LAK predicts that TiWNS in P-6m2 has a DOS within ~0.2 eV of E_F of 0.532 states/eV per atom.
DFT (PBE) gives intermetallic Ni3Au3Sn2 in Pm (on the lattice of Ni3Cu3Sn2) a DOS within ~0.2 eV of E_F of 0.483 states/eV per atom.
DFT (PBEsol) predicts that La2AgCuAs4 in P-4m2 has a DOS within ~0.2 eV of E_F of 0.221 states/eV per atom.
r2SCAN meta-GGA predicts that hexagonal perovskite BaVS3 has a DOS within ~0.2 eV of E_F of 0.454 states/eV per atom, a spin polarisation in the vicinity of the Fermi level of 90.64 % and a largest atomic spin magnetic moment of 1.129 μB.
DFT (PBE) gives NaCu4Se3 (sodium copper selenide) in P4/mmm a DOS within ~0.2 eV of E_F of 0.388 states/eV per atom.
r2SCAN+rVV10 gives Rh3Pb2Se2 (rhodium lead selenide) in R-3m a DOS within ~0.2 eV of E_F of 0.440 states/eV per atom.
DFT (PBEsol) predicts that Ni2OS in P-6m2 (at 10 GPa) has a DOS within ~0.2 eV of E_F of 0.517 states/eV per atom.
RPBE gives HfZrWC (hafnium zirconium tungsten carbide) in P-6m2 (-1% uniaxial strain along [0001]) a DOS within ~0.2 eV of E_F of 0.886 states/eV per atom, a strain energy per atom of 1.088 meV per atom and an applied uniaxial stress (σ > 0 for tension) of -2.263 GPa.
DFT (PBE) gives Ti2PtPdSi4 (titanium platinum palladium silicide) in Pm (at 5 GPa) a DOS within ~0.2 eV of E_F of 0.424 states/eV per atom.
r2SCAN meta-GGA gives C15 TaV2 in Fd-3m (-1% uniaxial strain along [001]) a DOS within ~0.2 eV of E_F of 1.545 states/eV per atom, a strain energy per atom of 0.459 meV per atom and an applied uniaxial stress (σ > 0 for tension) of -1.167 GPa.
DFT (PBE) predicts that Cd2SeTe in P-6m2 has a DOS within ~0.2 eV of E_F of 0.149 states/eV per atom and a ⟨v_F⟩ of 3.753 10⁵ m/s.
LDA (VWN) gives VSnSe4 (vanadium tin selenide) in P-3m1 a DOS within ~0.2 eV of E_F of 0.461 states/eV per atom, a spin polarisation in the vicinity of the Fermi level of 63.08 % and a largest atomic spin magnetic moment of 1.176 μB.